Simulation summary

Within DFT-r2SCAN, a Zn atom (bonded to 4 O; 3.38 Å from the defect) at an O vacancy holding two H (charge +2; as one H on metal and a hydroxyl; the missing O was bonded to 2 In and 1 Zn; nearest metals In at 2.1 Å, In at 2.1 Å, Zn at 2.6 Å, Zn at 3.6 Å and Zn at 3.6 Å) in low-density non-crystalline InGaZnO4 (mass density 5.53 g/cm³) (remark: such values missed their lab check; a learned potential made the glass) is found to have a quadrupole coupling C_Q of ⁶⁷Zn of -20.6 MHz and a field-gradient asymmetry η of 0.36.